Computed values

PBEsol ΔSCF on r2SCAN+rVV10 geometries run on O-precovered Ru(0001) (0.25 ML, hcp sites, 2×2), surface Ru atom (bonded to H and 9 Ru; 1.2 Å below the adsorbate-free surface's top heavy atom; one of 2 alike) beside intact adsorbed ZnEt2, adsorbed at a surface density of 0.57 × 10¹⁴ per cm² (remark: its lab check passed, but had no case like this; at best metastable, as a reacted form is lower) finished: Ru 3d5/2 BE (vs. E_F, one-point calibration to experiment) = 279.62 eV, ΔE_B(Ru 3d5/2) relative to the substrate line = -0.38 eV